With LDA, we obtain for substitutional Y on the Ti site in cubic dititanium carbide (dopant: Y, 12.5%) a N(E) within ~0.4 eV of E_F of 0.642 states/eV per atom.
With r²SCAN, we obtain for Sc2Se [Pnma] a N(E) within ~0.4 eV of E_F of 0.850 states/eV per atom.
With HSE, we obtain for substitutional Ge on the Se site in 1T-titanium(IV) selenide (1 out of 18) a N(E) within ~0.4 eV of E_F of 0.230 states/eV per atom.
Calculations on substitutional S on the Se site in Ni3Bi2Se2 [I2_13] (1 out of 8) with GGA-PBEsol yield a N(E) within ~0.4 eV of E_F of 0.377 states/eV per atom.
With HSE, we obtain for substitutional Ge on the Sb site in Ti5CuSb3 [P6_3/mcm] (1 out of 12) a N(E) within ~0.4 eV of E_F of 0.496 states/eV per atom.
With HSE, we obtain for a neutral Rh-site vacancy (site 3 of 3) in Mo2IrRh5 [Amm2] (cell size N_atoms = 32) a N(E) within ~0.4 eV of E_F of 0.573 states/eV per atom.
With r²SCAN, we obtain for substitutional Zr on the Fe site in L12 Fe3Ge (dopant: Zr, 8.33%) a N(E) within ~0.4 eV of E_F of 0.481 states/eV per atom, a spin polarization P close to the Fermi level of -22.11 %, a net magnetic moment of the simulation cell (spin only) of 27.86 Bohr magnetons and a largest on-site spin moment of 2.769 Bohr magnetons.
Calculations on a neutral B interstitial in VRuMo2O10 [P4] (cell size N_atoms = 28) with r²SCAN (remark: doubtful) yield a N(E) within ~0.4 eV of E_F of 0.159 states/eV per atom, a spin polarization P close to the Fermi level of 54.96 %, a net magnetic moment of the simulation cell (spin only) of 3 Bohr magnetons and a largest on-site spin moment of 1.243 Bohr magnetons.
Calculations on La substituting for Ba in Ba2Ag3Sn5 [C222] (1 in 6) with WC yield a N(E) within ~0.4 eV of E_F of 0.405 states/eV per atom.
Calculations on substitutional Hg on the Al site (7-fold site) in Sr3Au2Al7 [C2/m] (1 out of 21) with r²SCAN yield a N(E) within ~0.4 eV of E_F of 0.395 states/eV per atom.
With r²SCAN, we obtain for substitutional Ag on the In site in Rh3In3Ga [R-3m] (dopant: Ag, 8.33%) a N(E) within ~0.4 eV of E_F of 0.458 states/eV per atom.
With HSE, we obtain for Sn substituting for Si in B20 NiSi [P213] (1 in 16) a N(E) within ~0.4 eV of E_F of 0.256 states/eV per atom.
Calculations on Mn2Co [I4_1/amd] with GGA-PBEsol (remark: not the ground state; doubtful) yield a N(E) within ~0.4 eV of E_F of 1.208 states/eV per atom, a spin polarization P close to the Fermi level of 14.36 %, a G_VRH of 145.0 GPa, a Young's modulus (Voigt–Reuss–Hill average) of 349.7 GPa, an elastic stiffness coefficient c11 of 318.4 GPa and an elastic stiffness coefficient c12 of 152.2 GPa.
With r²SCAN, we obtain for MnNiSTe [R3m] a N(E) within ~0.4 eV of E_F of 0.461 states/eV per atom, a spin polarization P close to the Fermi level of 32.07 % and a largest on-site spin moment of 4.097 Bohr magnetons.
With optPBE-vdW, we obtain for Hf2TaTiO8 [C222] a N(E) within ~0.4 eV of E_F of 0.306 states/eV per atom, a spin polarization P close to the Fermi level of 68.89 % and a largest on-site spin moment of 0.768 Bohr magnetons.
Calculations on a neutral Zn vacancy in Cu7Zn [Fm-3m] (32-atom cell) with r²SCAN yield a N(E) within ~0.4 eV of E_F of 0.296 states/eV per atom.
With r²SCAN+SOC, we obtain for substitutional Ti on the Sc site in ScIrAu2 [P4/mmm] (1 out of 8) a N(E) within ~0.4 eV of E_F of 0.264 states/eV per atom.
Calculations on substitutional Na on the Sn site in NiAs-type PtSn (1 out of 16) with GGA-PBEsol yield a N(E) within ~0.4 eV of E_F of 0.354 states/eV per atom.
With r²SCAN, we obtain for a neutral Y-site vacancy (8-fold site) in Y5Ru4Ga [P4/mmm] (cell size N_atoms = 40) a N(E) within ~0.4 eV of E_F of 0.767 states/eV per atom.
With r²SCAN, we obtain for Sn substituting for Au in purple plague (AuAl2) [Fm-3m] (5% Sn) a N(E) within ~0.4 eV of E_F of 0.272 states/eV per atom.
Calculations on MoCoGe [Pnma] with SCAN+rVV10 yield a N(E) within ~0.4 eV of E_F of 0.839 states/eV per atom.
With r²SCAN, we obtain for U2RhSi3 [P6/mmm] a N(E) within ~0.4 eV of E_F of 0.942 states/eV per atom, a spin polarization P close to the Fermi level of 58.60 % and a largest on-site spin moment of 2.235 Bohr magnetons.
Calculations on In4Sn4BiSb3 [P3m1] with GGA-PBEsol yield a N(E) within ~0.4 eV of E_F of 0.427 states/eV per atom and a mixing energy relative to InSnSb and InSnBi in the P3m1 structure of 2.242 meV/atom.
With LDA, we obtain for Ga4PBiSb2 [P-42m] a N(E) within ~0.4 eV of E_F of 0.065 states/eV per atom and a mixing energy relative to Ga4PBi3 and Ga4PSb3 in the P-43m structure of 4.864 meV/atom.